First-principles data

low-density non-crystalline InGaZnO4 (mass density 5.53 g/cm³), O atom (bonded to 3 Ga; 3.78 Å from the defect) at interstitial H (charge +1; as a hydroxyl; nearest metals Ga at 2.4 Å, In at 2.7 Å, Ga at 2.8 Å, Zn at 2.9 Å and In at 3.5 Å); LAK on r2SCAN geometries (remark: such values missed their lab check; a learned potential made the glass); electric quadrupole coupling constant C_Q of the O-17 nucleus: 4.16 MHz